Simulation summary

We ran SCAN on AlBN2 (R3m) (+1% uniaxial strain along [0001], other dimensions held) and found that its calculated band-gap energy is 3.64 eV.
We ran WC on Sc<sub>2</sub>InN<sub>3</sub> (C2/m) (C2/m ordered phase, 44% dissimilar pairs) and found that its calculated band-gap energy is 1.04 eV.
When geikielite (MgTiO<sub>3</sub>) is calculated with DFT (LDA), the calculated band-gap energy is 3.46 eV. Experimentally, MgTiO3 (R-3) has a band gap of 3.7 eV (298 K).
We ran HSE06@PBE on W<sub>2</sub>MoO<sub>9</sub> (Cmmm) and found that its calculated band-gap energy is 1.83 eV.
When Pb2GaTaN4 (P4mm) (at 6 GPa) is calculated with DFT (PBE), the calculated band-gap energy is 0.50 eV.
When Hf2TiNbO8 (P2/m) (on the lattice of Hf2TiVO8) is calculated with DFT (PBE), the calculated band-gap energy is 0.00 eV.
When MgZnO<sub>2</sub> (P-4m2) (ε<sub>biax</sub> = -1.2% in the (100) plane) is calculated with HSE06@PBE, the calculated band-gap energy is 3.61 eV. In experiments on Mg0.5Zn0.5O (alloy), the band gap is 4.5 eV (film, metastable solid solution).
When HfMo2N3 (C2/m) (-1.6% uniaxial strain along [010]) is calculated with DFT (PBE), the calculated band-gap energy is 0.00 eV.
We ran hybrid DFT (HSE06) on InNbO<sub>4</sub> (P-4m2) and found that its calculated band-gap energy is 3.37 eV.
When In3Ga2AlAsN5 (P3m1) (at 8 GPa) is calculated with r2SCAN+D4, the calculated band-gap energy is 0.00 eV.
When SnPb<sub>3</sub>Se<sub>2</sub>Te<sub>2</sub> (Pm) is calculated with PBE0@PBE (remark: doubtful: the step to a band edge, which was taken from another method's bands, may not hold here), the calculated band-gap energy is 1.27 eV.
We ran HSEsol on Pb<sub>3</sub>Zr<sub>2</sub>TiO<sub>9</sub> (Pm) and found that its calculated band-gap energy is 3.80 eV.
We ran DFT (PBE) on ScN (Fm-3m) (-1% uniaxial strain along [111]) and found that its calculated band-gap energy is 0.00 eV. As measured, unstrained ScN (Fm-3m) has a band gap of 0.9 eV.
We ran r2SCAN+D3(BJ) on GaB5N6 (P-62m) and found that its calculated band-gap energy is 4.44 eV.
We ran DFT (r2SCAN) on HfZrTi<sub>2</sub>Si<sub>4</sub> (Pm) (+3% uniaxial strain parallel to [001]) and found that its calculated band-gap energy is 0.00 eV.
We ran PBE0@PBE on CsO3Cl (R3m) (-1.5% biaxial strain in the (11-20) plane) and found that its calculated band-gap energy is 7.81 eV.